amorphous indium-zinc oxide (1:1 In:Zn), In atom (bonded to 5 O; 3.33 Å from the defect) at an O vacancy holding two H (charge 0; as two H on metals; the missing O was bonded to 3 In; nearest metals In at 1.9 Å, In at 2.3 Å, In at 2.4 Å, Zn at 3.2 Å and Zn at 3.3 Å) by LAK on r²SCAN geometries (remark: such values missed their lab check, which had only other elements; a learned potential made the glass; includes a lasting rearrangement of the glass) -> quadrupole coupling C_Q of ¹¹⁵In 155 MHz
IrO2 (P42/mnm), Co on Ir's site, rich limits set by the pure elements or spontaneous vacancies, ignoring other compounds by RPBE on r²SCAN geometries (remark: not checked against measurements) -> solution energy (Ir-rich, Co from bulk Co) -0.56 eV, solution energy (O-rich, Co from bulk Co) -2.39 eV
volume diffusion of Ar in fcc Rh by DFT (r2SCAN) (remark: this method missed its lab check) -> migration barrier of the pair of substitutional Ar and a vacancy on Rh sites 2.35 eV
the aqueous cleavage of the Zr-O bond of Zr(OH)F2-OZr(OH)3 (a cluster model of ZrO2) by HF, 3 further explicit waters, etchant at 1 mol/L, a path on which the metal first binds the new group by B3LYP-D4/C-PCM (remark: this method missed its lab check; the metal has fewer neighbors than in many solids, so may react far more easily than its film; the metal may hold too few waters; ωB97M-V's barriers on metals are below measured ones; forms with a further bridge, which can be much lower, were left out) -> Gibbs energy rise at 25 °C (between the two points that set ωB97M-V's barrier) 52.9 kJ/mol
CaNiIn₄ (Cmcm, No. 63), (111) single crystal, transport along [101̄], fully diffuse surface scattering (p = 0) by r²SCAN + a Boltzmann size-effect model (remark: not checked against measurements; its bulk resistivity comes from a calculation that missed its lab check) -> square-wire resistivity at 295 K (5 nm wide) 44.0 μΩ cm, square-wire resistivity at 295 K (10 nm wide) 28.5 μΩ cm, square-wire resistivity at 295 K (20 nm wide) 20.7 μΩ cm
Si–Ge bond cleavage in SiH₂(GeH₃)-GeH₃ (a cluster model of SiGe) by HF in aqueous solution, etchant 1 mol dm⁻³, 1 additional explicit solvent water, associative mechanism by r²SCAN-D4/SMD//B3LYP-D4 (remark: this method missed its lab check) -> Gibbs energy of the reactant complex relative to the separated reactants (25 °C) 28.2 kJ/mol, Gibbs energy of the intermediate relative to the separated reactants (adduct, 25 °C) 127.4 kJ/mol, Gibbs energy of the second transition state relative to the separated reactants (Si-Ge breaks and H transfer, 25 °C) 133.3 kJ/mol
amorphous indium-zinc oxide (2:1 In:Zn), O atom (bonded to 2 In and 2 Zn; 2.70 Å from the defect) at an O vacancy holding two H (charge +2; as one H on metal and a hydroxyl; the missing O was bonded to 4 In; nearest metals In at 1.9 Å, In at 2.0 Å, In at 2.4 Å, In at 2.6 Å and In at 3.3 Å) by LAK on r²SCAN geometries (remark: such values missed their lab check; a learned potential made the glass; includes a lasting rearrangement of the glass) -> quadrupole coupling C_Q of ¹⁷O 3.75 MHz
w-ZnS:Cd with Cd at 4.17% of cation sites, fully relaxed, single Zn₄₆Cd₂S₄₈ SQS, single domain by hybrid DFT (HSE06) (remark: not checked against measurements) -> elastic constant C11 120 GPa, elastic constant C12 56 GPa, elastic constant C13 43 GPa, elastic constant C33 140 GPa, elastic constant C44 28 GPa
cleavage of SiHCl₃* into SiHCl₂* and Cl* on CoSi(100) with Co/Si termination and 8.5 preadsorbed Cl per nm², surface cell area 1.17 nm² by optB88-vdW//rev-vdW-DF2 (remark: the same calculation in rev-vdW-DF2 missed its lab check on clean surfaces' barriers; the surface itself rearranges; the layer rearranges into a higher form than its reference, and a lower one may exist; the saddle has no imaginary mode on a rigid slab) -> reverse activation barrier from the separately adsorbed products 0.92 eV
Ni₂Al₃ (P3̄m1, No. 164), Ir_Al, energetically preferred site among the inequivalent ones by DFT (r2SCAN) -> Bader charge of Ir -1.76 e, magnetic moment of Ir 0 μB, relaxation volume 0.3 Å³, shortest Ir-Ni distance 2.51 Å, shortest Ir-Al distance 2.60 Å
gaseous P(NH2)(NHtBu)2, name: aminobis(tert-butylamino)phosphine by G0W0@ωB97X-D3(BJ)//ωB97X-D3(BJ) -> binding energy of occupied level 13 (counted from the highest, with levels of like energy grouped) 15.0 eV, binding energy of occupied level 14 (counted from the highest, with levels of like energy grouped) 15.3 eV, binding energy of occupied level 15 (counted from the highest, with levels of like energy grouped) 15.5 eV, binding energy of occupied level 16 (counted from the highest, with levels of like energy grouped) 16.1 eV, binding energy of occupied level 17 (counted from the highest, with levels of like energy grouped) 16.5 eV, binding energy of occupied level 18 (counted from the highest, with levels of like energy grouped) 17.9 eV
wurtzite GaN (P63mc), As on N's site next to Be on Ga's site, charge 0, Cs symmetry by HSE06 at r²SCAN's lattice -> mean distance from Be to 3 N neighbours (for the defect's Be) 1.732 Å
CuAu-I ordered InGaAs₂ (P4̄m2, No. 115), Ir_Ga, ordered alloy, ground-state structure in each charge state by hybrid DFT (HSE06) (remark: not checked against measurements) -> change in formation energy at a hydrostatic volume change of -1.5% (charge +1, Fermi level at the valence band top) -16 meV, change in formation energy at a hydrostatic volume change of +1.5% (charge +1, Fermi level at the valence band top) 16 meV, change in formation energy at -2% biaxial strain in the (001) plane (charge +1, Fermi level at the valence band top) 106 meV, change in formation energy at +2% biaxial strain in the (001) plane (charge +1, Fermi level at the valence band top) -62 meV, change in formation energy at -1% strain under uniaxial stress along [100] of the tetragonal cell in the most favourable orientation (charge +1, Fermi level at the valence band top) 32 meV, change in formation energy at +1% strain under uniaxial stress along [100] of the tetragonal cell in the most favourable orientation (charge +1, Fermi level at the valence band top) -19 meV
polar orthorhombic (Pca21) Hf0.5Zr0.5O2 with Er on 6.25% of the cation sites and compensating vacancies on 1.56% of the O sites, (001) film at -2% biaxial strain, one quasi-random Hf15Zr15Er2O63 cell, uniform polarization reversal with oxygen crossing the cation planes, through Pbcm by DFT (PBEsol) (remark: the same calculation in r2SCAN+rVV10 missed its lab check; real films switch at far lower fields) -> intrinsic coercive field from the path's steepest slope (forward) 18.8 MV/cm, intrinsic coercive field from the path's steepest slope (backward) 18.1 MV/cm
RhSi (Pnma), rearranged defect that began as C on Rh's site by RPBE + defect scattering theory (remark: not checked against measurements; only the initial slope, as a whole at.% may add far less; a host atom left its site as it relaxed) -> residual resistivity in the dilute limit (averaged over directions) 293 μΩ cm per at.%
TS2 structure on the Si–O cleavage pathway of Si(OSiH₃)F₂-OSiH₃ (a molecular model of SiO₂) reacting with H₃PO₄ in water, 2 further explicit waters, etchant at 1 mol/L, associative path; at this point: H transfer by B3LYP-D4/C-PCM -> Si-O distance (bond to the leaving group) 1.819 Å, magnitude of the imaginary frequency 525 cm-1
amorphous indium-gallium oxide (3:1 In:Ga), O atom (bonded to 3 In and 1 Ga; 2.74 Å from the defect) at interstitial H (charge -1; as H on metal; nearest metals In at 1.7 Å, In at 2.1 Å, In at 2.9 Å, Ga at 3.0 Å and In at 3.6 Å) by LAK on r²SCAN geometries (remark: such values missed their lab check; a learned potential made the glass; usually not the lowest form at this charge; includes a lasting rearrangement of the glass) -> quadrupole coupling C_Q of ¹⁷O 2.66 MHz
amorphous indium gallium zinc oxide with an atomic ratio of In:Ga:Zn = 1:4:1, O atom (bonded to 2 Ga and 1 Zn; 3.89 Å from the defect) at an O vacancy (charge +2; the missing O was bonded to 2 Ga and 1 Zn; nearest metals Zn at 2.0 Å, Ga at 2.4 Å, Ga at 3.0 Å, Zn at 3.5 Å and In at 3.6 Å) by DFT (r2SCAN) (remark: not checked against measurements; a learned potential made the glass; without the cell's charged background, about 0.2 eV higher per unit of positive charge; with the core hole its sign may differ) -> initial-state O 1s binding-energy shift (relative to its element's mean in the defect-free film) -0.14 eV, initial-state O 1s binding-energy shift (relative to the same atom without the defect) 0.01 eV
bare Mo(110) surface, one impact of a neutral 5 eV F atom, normally incident, aimed 0.87 Å from a top-layer Mo atom and 0.84 Å from one 2.1 Å deep, substrate temperature 0 K, depths relative to the highest substrate atom, negative above it by r²SCAN molecular dynamics (remark: one trajectory, not a mean) -> distance from the projectile to its nearest atom (at 39.8 fs) 1.99 Å, distance from the projectile to its nearest atom (at 47.3 fs) 2.14 Å, distance from the projectile to its nearest atom (at 137.6 fs) 1.71 Å, distance from the projectile to its nearest atom (at 261.5 fs) 2.80 Å, distance from the projectile to its nearest atom (at 396.2 fs) 2.02 Å, distance from the projectile to its nearest atom (at 596.7 fs) 2.27 Å
Si(111) with a full monolayer of H in on-top sites, band of the rock of CH2 bonded to C and N (mixed with the rock of CH3 bonded to C; 3 modes per cell) at the reacting site after the step Si-H* + Hf(NEtMe)4 → Si-Hf(NEtMe)3* + HNEtMe, cell area 1.2 nm² by r²SCAN+rVV10 (remark: not checked against measurements; the product may have lower forms) -> infrared intensity (per cell, field normal to the surface) 0.3 km/mol
SiO₂/Si₀.₅Ge₀.₅(001) strained to Si, O atom (bonded to 2 Si at 1.61 to 1.67 Å with an angle of 131°; 3.1 Å from the defect's centre; 1.5 Å into the amorphous SiO2 from the interface) at a Si dangling bond (backed by two Si and one Ge, a centre of the Pb family) (charge -1; 0.7 Å into the Si0.5Ge0.5 from the interface) in a stack by hybrid DFT (HSE06) (remark: one small model of the interface; the alloy is an ordered stand-in) -> intrinsic-atomic-orbital (IAO) charge of O (ground state) -0.92 e
AbC AcB-stacked antiparallel bilayer CdCl₂, stacking written from the bottom layer up, anion sites capitalized by r²SCAN+rVV10 (remark: not checked against measurements) -> valence band maximum relative to the vacuum above (at Γ) -8.333 eV, share of the valence band maximum on layer 1 from the bottom 39 %, share of the valence band maximum on layer 2 from the bottom 61 %, conduction band minimum relative to the vacuum above (at Γ) -3.885 eV, share of the conduction band minimum on layer 1 from the bottom 52 %, share of the conduction band minimum on layer 2 from the bottom 48 %
decomposition of AlH₃(N(CH₃)₃)* to AlH₃* + N(CH₃)₃* on Ru(0001) with a preadsorbed O layer of 9.8 nm⁻², surface cell area 1.02 nm² by optB88-vdW//rev-vdW-DF2 (remark: the same calculation in rev-vdW-DF2 missed its lab check on clean surfaces' barriers; the barrier may be too high, as the path starts above the reactants' lowest state; any barrier to entering the layer is left out) -> energy of the transition state relative to the gas-phase reactant -1.99 eV
a shorted capacitor of tetragonal (P4mm) BaTiO3 (001) between Pt(001) electrodes, 17 cation planes thick, ending in TiO2, fcc Pt strained to fit the film, abrupt single-domain model, with Hf in place of all the outermost cations at its top interface, polarized toward the top interface, reached by spontaneous reversal from the opposite polarity, planes counted from the interface that the polarization points away from by r²SCAN+rVV10 (remark: not checked against measurements) -> density of states at the Fermi level in cation plane 7 1.9e-05 per eV per cation, density of states at the Fermi level in cation plane 8 2.1e-07 per eV per cation, density of states at the Fermi level in cation plane 9 3.1e-06 per eV per cation, density of states at the Fermi level in cation plane 10 6.9e-08 per eV per cation, density of states at the Fermi level in cation plane 11 2.8e-05 per eV per cation, density of states at the Fermi level in cation plane 12 2.4e-06 per eV per cation
S-decorated V_O near the interface between amorphous Al₂O₃ and the (2̄01) face of β-Ga₂O₃, β-Ga₂O₃, d = 1.1 Å from interface 1 by HISS (remark: one site in one model; a metastable level in HSE06; the same calculation in HSE06 missed its lab check) -> transition level above valence band of β-Ga2O3 (+2/+1) 2.68 eV, transition level above valence band of β-Ga2O3 (+1/0) 2.24 eV
HfSiO₄ (I4₁/amd, No. 141), Sn_Hf, charge +1, spin 1/2, about C1 symmetry, nucleus: O with 1 Si at 1.60 Å and 2 Hf at 2.11 to 2.26 Å, 2.63 Å from the atom with the most spin by DD-PBE0 on HSE06 geometries -> isotropic ¹⁷O hyperfine coupling a -0.86 MHz, axial ¹⁷O hyperfine coupling b (A∥ = a + 2b) -4.13 MHz, quadrupole coupling eQVzz/h of ¹⁷O -2.57 MHz, net spin on the atom (in its Voronoi cell) 0.021 electrons
first intermediate in the aqueous cleavage of the Hf-O bond of HfF3-OSi(OH)3 (a cluster model of a silicate of Hf) by HCl, 3 further explicit waters, etchant at 1 mol/L, its parts already together, a path on which the metal first binds the new group; at this point: with the bond whole and a new group other than water on the metal by B3LYP-D4/C-PCM -> Hf-O distance (bond to the leaving group) 2.037 Å, Hf-Cl distance (new bond) 2.508 Å, angle between the new bond and the bond to the leaving group 92 degrees
MgO(100) after 5.7 per nm² O-to-2 F replacements on the bare surface, recoil ejection of F from the surface, PKA: outermost F with 3 F–Mg bonds to the surface, direction: outward normal, cell: 1.41 nm², temperature: 0 K by RPBE on r²SCAN geometries (remark: not checked against measurements) -> frozen-atom removal energy (to take neutral F far away with every atom frozen) 7.13 eV
gaseous TiCp(NH2)2, name: diamido(cyclopentadienyl)titanium by G0W0@ωB97X-D3(BJ)//ωB97X-D3(BJ) (remark: not checked against measurements) -> binding energy of occupied level 7 (counted from the highest, with levels of like energy grouped) 13.5 eV, binding energy of occupied level 8 (counted from the highest, with levels of like energy grouped) 13.8 eV, binding energy of occupied level 9 (counted from the highest, with levels of like energy grouped) 15.6 eV, binding energy of occupied level 10 (counted from the highest, with levels of like energy grouped) 17.5 eV, binding energy of occupied level 11 (counted from the highest, with levels of like energy grouped) 18.0 eV, binding energy of occupied level 12 (counted from the highest, with levels of like energy grouped) 22.5 eV
reaction Mo(C6H6)* → Mo(cyclo[CCHCHCHCHCH])* + H* on Si-terminated Mo3Si(110) precovered with 17.7 Si per nm², surface cell area 1.35 nm² by rev-vdW-DF2 (remark: this method missed its lab check on clean surfaces' barriers; the barrier may be far too high, as the path may not begin at the reactant's lowest pose; the surface itself rearranges; the search may have missed a lower arrangement of the layer; the barrier may be too low, as DFT didn't follow the whole path; it binds differently on the clean surface) -> energy of the transition state less that on the clean surface, both relative to the gas 0.11 eV
dissociation of CH₄* into CH₃* and H* on the Si-terminated NbSi₂(101̄2) surface precovered with 15.6 Si atoms/nm², surface cell area 1.53 nm² by optB88-vdW//rev-vdW-DF2 (remark: the same calculation in rev-vdW-DF2 missed its lab check on clean surfaces' barriers; an adsorbed state may be short-lived; the layer has a lower arrangement that the search missed; the layer is metastable) -> activation barrier from the adsorbed reactant 2.03 eV
α-cristobalite SiO2(101) with 4.9 single silanols per nm², O atom (in C5H5FeO3; bonded to O and C; one of 2 alike) of the adsorbed product of the step O-Fe(C5H5)* + O3 → O-Fe(C5H5O3)* (earlier: FeCp2 binds at O-H and loses Cp as CpH), coverage 0.61 per nm² by PBEsol ΔSCF on r²SCAN+rVV10 geometries (remark: its lab check passed, but had no case like this; the product may have lower forms; less sure, as electrons probably drifted into a level that the hole pulls down) -> core-level O 1s binding energy (from the vacuum level of the adsorbate-free surface, calibrated to one measured line) 539.24 eV, core-level O 1s binding-energy shift (relative to the substrate's own line) 1.30 eV